Simulation summary

IrSbSe4 (P2_1/m, no. 11) by r²SCAN+rVV10 → ρ 6.74 g/cm^3, energy relative to competing phases 174 meV per atom, cohesive energy E_c 3.69 eV/atom, electronic DOS g(E_F) 0.29 per eV per atom
RuSeS (P213) by r²SCAN → ρ 7.21 g/cm^3, energy relative to competing phases 18 meV per atom, cohesive energy E_c 4.52 eV/atom
Sr2Hf3O8 (C2/m, no. 12) by r²SCAN → ρ 7.07 g/cm^3, energy relative to competing phases 69 meV per atom, cohesive energy E_c 7.11 eV/atom
aluminum chloride (C2/m, no. 12), NM calculation by r²SCAN → ρ 2.37 g/cm^3, cohesive energy E_c 3.65 eV/atom; vs measured: AlCl3 (C2/m): density = 2.44 g/cm³ (288 to 298 K), cohesive energy = 1395.6 kJ/mol (298.15 K, enthalpy of atomisation at 298 K)
Bi8CrSb3S16Br4 (C2/m, no. 12) by r²SCAN+rVV10 → ρ 6.28 g/cm^3, energy relative to competing phases 34 meV per atom, cohesive energy E_c 3.25 eV/atom
MgAg2Cd2 (C2/m, no. 12) by r²SCAN → ρ 8.19 g/cm^3, energy relative to competing phases 15 meV per atom, cohesive energy E_c 2.03 eV/atom, electronic DOS g(E_F) 0.23 per eV per atom
InSbS3 (Pnma, no. 62) by r²SCAN+rVV10 → ρ 4.67 g/cm^3, energy relative to competing phases -11 meV per atom, cohesive energy E_c 3.49 eV/atom
MgHfO3 (R3c) by r²SCAN → ρ 7.33 g/cm^3, energy relative to competing phases 32 meV per atom, cohesive energy E_c 6.76 eV/atom
BaCu3S3 (Pm-3n, no. 223) by HSE06 → ρ 5.13 g/cm^3, energy relative to competing phases 31 meV per atom
Hf3ZnN (Cmcm, no. 63) by r²SCAN → ρ 12.56 g/cm^3, energy relative to competing phases -50 meV per atom, cohesive energy E_c 6.10 eV/atom, electronic DOS g(E_F) 0.61 per eV per atom
monocalcium aluminate (Pna2_1, no. 33) by r²SCAN → ρ 3.06 g/cm^3, energy relative to competing phases 13 meV per atom, cohesive energy E_c 6.26 eV/atom; vs measured: CaAl2O4 (P21/c): density = 2.981 g/cm³ (298 K)
HfSn11O24 (Pmmm, no. 47) by r²SCAN → ρ 7.10 g/cm^3, energy relative to competing phases 9 meV per atom, cohesive energy E_c 5.09 eV/atom
Mn4FeGa (C2/m, no. 12), NM calculation by r²SCAN → ρ 8.80 g/cm^3, cohesive energy E_c 2.90 eV/atom, electronic DOS g(E_F) 1.697 per eV per atom
ThHf2N4 (Cmcm) by r²SCAN → ρ 11.52 g/cm^3, energy relative to competing phases -40 meV per atom, cohesive energy E_c 7.30 eV/atom
Mn5Fe5Ga2 (C2/m, no. 12) by r²SCAN → ρ 7.36 g/cm^3, energy relative to competing phases 103 meV per atom, cohesive energy E_c 3.77 eV/atom, electronic DOS g(E_F) 0.52 per eV per atom
Gd2SiI2 (R-3m, no. 166) by r²SCAN → ρ 5.75 g/cm^3, energy relative to competing phases -8 meV per atom, cohesive energy E_c 4.34 eV/atom
ordered Mg0.25Zn0.75Te (P-4m2, no. 115) by r²SCAN+rVV10 → ρ 5.16 g/cm^3, energy relative to competing phases 12 meV per atom, cohesive energy E_c 2.76 eV/atom
Ruddlesden-Popper Sr2MnO4 by r²SCAN → ρ 5.47 g/cm^3, energy relative to competing phases -5 meV per atom, cohesive energy E_c 5.37 eV/atom
MnCd12As23 (P1) by r²SCAN+rVV10 → ρ 5.80 g/cm^3, energy relative to competing phases 71 meV per atom, cohesive energy E_c 2.58 eV/atom
Be35TcO36 (Cm, no. 8) by r²SCAN → ρ 3.24 g/cm^3, energy relative to competing phases 91 meV per atom, cohesive energy E_c 6.19 eV/atom
SrCd2 (P6/mmm) by r²SCAN+rVV10 → ρ 5.99 g/cm^3, cohesive energy E_c 1.88 eV/atom, electronic DOS g(E_F) 0.688 per eV per atom
Hf2TiN (C222_1, no. 20) by r²SCAN → ρ 10.73 g/cm^3, energy relative to competing phases 51 meV per atom, cohesive energy E_c 6.58 eV/atom, electronic DOS g(E_F) 0.28 per eV per atom
Sr3GeN3 (R-3, no. 148) by r²SCAN+rVV10 → ρ 4.79 g/cm^3, energy relative to competing phases 1 meV per atom, cohesive energy E_c 4.33 eV/atom
FeGa2F9 (P-3m1, no. 164) by r²SCAN+rVV10 → ρ 3.74 g/cm^3, energy relative to competing phases 45 meV per atom, cohesive energy E_c 4.38 eV/atom
YCuSn2 (P4/nmm, no. 129) by r²SCAN → ρ 7.22 g/cm^3, energy relative to competing phases 32 meV per atom, cohesive energy E_c 4.11 eV/atom, electronic DOS g(E_F) 0.45 per eV per atom
YMnSi (P4/nmm) by r²SCAN → ρ 4.93 g/cm^3, energy relative to competing phases -15 meV per atom, cohesive energy E_c 4.68 eV/atom, electronic DOS g(E_F) 0.38 per eV per atom
CaAu2P4 (Fddd, no. 70) by r²SCAN → ρ 6.13 g/cm^3, energy relative to competing phases 75 meV per atom, cohesive energy E_c 3.65 eV/atom
Tb2Ni2Cd (Cmmm, no. 65) by r²SCAN → ρ 9.01 g/cm^3, energy relative to competing phases -26 meV per atom, electronic DOS g(E_F) 0.64 per eV per atom
MgV47N24 (Cm, no. 8) by GGA-PBEsol → ρ 6.23 g/cm^3, energy relative to competing phases 16 meV per atom, electronic DOS g(E_F) 0.52 per eV per atom
Tl4SnTe3 (I4/mcm) by r²SCAN+rVV10 → ρ 8.63 g/cm^3, energy relative to competing phases 5 meV per atom, cohesive energy E_c 2.88 eV/atom; vs measured: density = 8.65 g/cm³ (tetragonal, calculated from lattice parameters, X-ray density)
V3Cr3Si2 (R32, no. 155) by r²SCAN → ρ 6.35 g/cm^3, energy relative to competing phases 5 meV per atom, cohesive energy E_c 4.62 eV/atom, electronic DOS g(E_F) 0.43 per eV per atom
rubidium aluminate (Fd-3m, no. 227) by r²SCAN+rVV10 → ρ 3.75 g/cm^3, energy relative to competing phases 27 meV per atom, cohesive energy E_c 5.38 eV/atom